- reaction Ni(iPr-dad)2* → Ni(CH3CH(CH3)NCHCNCH(CH3)CH3)(iPr-dad)* + H* on Si-terminated NiSi2(111), iPr-dad: 1,4-diisopropyl-1,4-diazabutadiene: RPBE//rev-vdW-DF2 (remark: this method puts whole depositions too far uphill) reaction energy for separately adsorbed reactants and products -1.00 eV
- c-boron nitride, interstitial chlorine atom, most stable configuration on the diffusion path: PBEsol (remark: not checked against measurements) lowest of the three principal elastic dipole components, charge +1, Fermi level pinned to the VBM (positive = lattice dilation) 35.9 eV, middle eigenvalue of the elastic dipole tensor, charge state +1, EF at the valence band maximum (positive for lattice expansion) 37.9 eV, P_max(q = +1, EF = E_VBM), largest eigenvalue of the elastic dipole tensor (positive = expansion) 69.2 eV
- reaction cyclo[C(C(C)(CH2))CHCHC(CO)CHCH]* → cyclo[C(C(C)(CH2))CHCHCCHCH]* + CO* on Ru(10-11): rev-vdW-DF2 (remark: this method missed its lab check) activation barrier relative to the adsorbed reactant 1.03 eV
- the reaction ZrI2* → ZrI* + I* on Si-terminated ZrSi2(021) (axes c < a < b): rev-vdW-DF2 (remark: this method puts whole depositions too far uphill) reaction energy for separately adsorbed reactants and products 0.07 eV
- the reaction Rh(acac)(CO)2(g) + 1/2 BH3(g) → Rh(s) + 1/2 BH2OC(CH3)(CHC(CH3)(O))(g) + 2 CHCOH(g) + 1/2 CO2(g), acac: acetylacetonate: RPBE//rev-vdW-DF2 (remark: this method missed its lab check, putting depositions too far uphill) electronic energy of reaction 4.21 eV, ΔG at 200 °C with each gas at 1 bar 2.95 eV, ΔG at 300 °C with each gas at 1 bar 2.70 eV, ΔG at 400 °C with each gas at 1 bar 2.46 eV
- gas-phase reaction AlH3(NEtMe2) → AlH(NEtMe2) + H2: CCSD(T)//PBE0-D3(BJ) (remark: not checked against measurements) reaction enthalpy ΔHr at T = 298 K 181.6 kJ mol⁻¹
- BiSbTe3 in P2/m, No. 10, bismuth-site chromium, atomically ordered alloy: DD-RSH-CAM (remark: this charge state isn't settled) nearest-neighbour Cr–Te distance, charge state -1 2.87 Å, off-center distance of the Cr dopant, charge state -1 0.22 Å
- vanadium on Mo's site in free-standing monolayer MoS2 (2H) under 2% biaxial compression: r2SCAN+rVV10 favored charge state with the Fermi energy at the gap centre -1 e
- the first intermediate in the aqueous cleavage of the Si-Ge bond of SiH2(GeH3)-GeH3 (a cluster model of SiGe) by HF2⁻, 3 further explicit waters, etchant at 1 mol/L, associative path; at this point: adduct: B3LYP-D4/C-PCM internuclear distance of the scissile Si–Ge bond to the leaving group 2.496 Å, d(Si–F) of the new bond 1.984 Å, ∠(new bond, bond to LG) 176 degrees
- Si(100) slab with Cl surface coverage of 1.7 atoms per square nanometre, built from the bare p(2×2) surface with buckled dimers, removal of one surface atom as SiCl2(g), 1.18 nm² surface cell: RPBE//r2SCAN+rVV10 (remark: not checked against measurements; an upper bound) energy of removal at the most favourable site found, using surface ligands where any are needed 4.22 eV
- polar o-ZrO2 with 9.38% of the cations replaced by Mg and 4.69% of the O sites left vacant as compensation, 0 GPa, one Zr29Mg3O61 quasirandom supercell, spatially uniform +P to −P switching, tetragonal pathway: r2SCAN+rVV10 (remark: not checked against measurements; a more distorted form of the stress-free polar phase is lower) reaction energy of polarization switching, E_final − E_initial, without dopant rearrangement 13.8 meV per formula unit, Ps along c (ΔP/2) 39.3 μC cm⁻²
- indium-doped wurtzite AlN (8.33% of cation sites), (0001) film, εxx = εyy = -2%, single SQS cell (Al44In4N48), single ferroelectric domain: r2SCAN (remark: not checked against measurements) e33 1.07 C/m2, e31 -0.69 C/m2, e15 -0.46 C/m2, e31,eff of a substrate-clamped thin film -0.97 C/m2
- amorphous In-Zn mixed oxide with a molar In-to-Zn ratio of 1:2, In atom (with a share of the trapped electrons; neighbours O at 2.08, 2.13, 2.20 and 2.26 Å; nearest metal In at 2.82 Å; 4.81 Å from the defect) at an O vacancy holding one H (charge -1; as H on metal; the missing O was bonded to 1 In and 2 Zn; nearest metals Zn at 1.8 Å, Zn at 2.0 Å, In at 2.2 Å, In at 3.2 Å and Zn at 3.3 Å): LAK ΔSCF on r2SCAN geometries (remark: not checked against measurements; a learned potential made the glass; it may ionize in a larger cell; metals trap two of the electrons, and in HSE06 such forms are almost never as stable as charge +1; without the cell's charged background, about 0.2 eV higher per unit of positive charge) In 3d core-level binding energy shift relative to the In average in the defect-free film -0.37 eV
- β-Si3N4(0001) with 6.0 OH/nm² and 6.0 NH/nm², reaction O-H* + Hf(NO3)4 → O-Hf(NO3)3* + HNO3, 1.50 nm² supercell: r2SCAN+rVV10 (remark: the slab has a lower form) Hf–O bond length of the newly formed bond in the product 1.90 Å
- free pair of neutral helium and neon atoms, energy: CM frame, scattering: classical, potential: repulsive part, state: lowest found: scalar-relativistic CCSD(T) (remark: the same calculation in r2SCAN missed its lab check on noble gases' repulsion below 80 eV) transport cross section at 100 eV 0.805 Å², transport cross section at 300 eV 0.311 Å², transport cross section at 1000 eV 0.101 Å², transport cross section at 3000 eV 0.0279 Å²
- low-density a-InGaZnO4 model with ρ = 5.24 g·cm⁻³, O atom (bonded to 1 Ga and 2 Zn; 3.60 Å from the defect) at an O vacancy holding one H (charge -1; as H on metal; the missing O was bonded to 2 In and 2 Zn; nearest metals In at 1.5 Å, In at 2.1 Å, Zn at 2.5 Å, Zn at 2.6 Å and Ga at 3.9 Å): r2SCAN (remark: not checked against measurements; a learned potential made the glass; metals trap two of the electrons, and in HSE06 such forms are almost never as stable as charge +1; without the cell's charged background, about 0.2 eV higher per unit of positive charge; with the core hole its sign may differ) initial-state O 1s core-level shift (CLS) from the mean O binding energy in the defect-free film -0.09 eV, O 1s binding energy shift in the initial-state approximation, relative to the same atom without the defect -0.28 eV
- electron-impact dissociative attachment of MoF4Cl gas forming MoF3Cl and F⁻: ωB97M-V//ωB97X-D3(BJ) (remark: not checked against measurements) thermochemical threshold Eth(0 K) 0.46 eV
- CHC(O)CHC adsorbate on Mo(110): RPBE//rev-vdW-DF2 (remark: the same calculation in rev-vdW-DF2 missed its lab check) formation energy (gas-phase references: CH4, H2O, H2) 4.95 eV
- one W atom on free-standing monolayer 1H-NbS2 with one S vacancy in the upper face, where it lands from below: rev-vdW-DF2 Bader charge of W 0.85 e, Hirshfeld spin moment of W 0.00 Bohr magnetons, net spin moment 0 Bohr magnetons, nearest-neighbor W–S distance 2.27 Å, nearest-neighbor W–Nb distance 2.42 Å
- gaseous CoO⁺, quintet, cation of: cobalt monoxide: ωB97X-D3(BJ) charge on the Co atom from Hirshfeld population analysis (HPA) 1.05 e, charge on the O atom from Hirshfeld population analysis (HPA) -0.05 e, Hirshfeld spin on Co 2.71, Hirshfeld spin on O 1.29
- silicon carbide in F-43m, No. 216, silicon antisite on the carbon sublattice at the Si-core Lomer dislocation, Burgers vector 1/2⟨110⟩, line along ⟨110⟩, glide plane (001), core structure: 5/7 ring, one defect per 12.3 Å of line: HSE06 on r2SCAN geometries (remark: not checked against measurements; the crystal between the cell's cores is strongly sheared) most stable charge state at the dislocation core with the Fermi level at mid-gap 0.00 e, most stable charge state in the bulk with the Fermi level at mid-gap 0.00 e, core-site defect level (+1/0) above bulk Ev 0.68 eV, ε(+1/0) − E_VBM in the bulk 0.32 eV
- L10 TiAl(111) with one adsorbed C atom per cell, slab cell with in-plane area A = 111 Å^2: r2SCAN (remark: not checked against measurements) k∥-conserving fraction of electron reflection 0.46, interband reflection fraction for electrons 0.07
- gaseous IF, name: iodine monofluoride: B2GP-PLYP-D3(BJ)//ωB97X-D3(BJ) (remark: not checked against measurements) vertical IE 10.40 eV, adiabatic ionisation energy 10.37 eV, vertical electron affinity (VEA) 1.18 eV, adiabatic electron affinity 2.14 eV, anion VDE 3.12 eV
- an extra Rh atom in amorphous HfSiO4, charge +2, Fermi level at mid-gap, mean over cells' lowest sites: r2SCAN (remark: not checked against measurements; a learned potential made the glass) formation energy with μ_Rh = E(bulk Rh) 2.84 eV, insertion energy relative to an isolated Rh atom -2.56 eV